Computed values

Compound, Symmetry, Theory, Calculated least direct gap [eV], Density [g/cm³], Energy above competing phases [meV/atom]
Zn₃P₄S, #33, r²SCANh, 1.83, 3.66, 110